Computed values

W (110), bare, reaction Hf(NMe2)4 → C8H23HfN4* + H* (by C-H scission; Hf(NMe2)4 = tetrakis(dimethylamido)hafnium) at a full inhibitor layer of trichloro(propyl)silane (bound by Si(nPr)Cl3 → SiC3H7* + 3 Cl*; 1.3 per nm²), supercell area 1.48 nm², p_gas = 10 Pa; transition-state theory on r2SCAN+rVV10 (remark: not checked against measurements; assumes that the H is carried off; the inhibitors move aside, over an unknown barrier; with estimated vibrations); log₁₀ of the net reaction rate per surface site (s⁻¹) at 150 °C, side reactions ignored: 0.1; log₁₀ of the net reaction rate per surface site (s⁻¹) at 250 °C, side reactions ignored: -1.0; log₁₀ of the net reaction rate per surface site (s⁻¹) at 350 °C, side reactions ignored: -1.9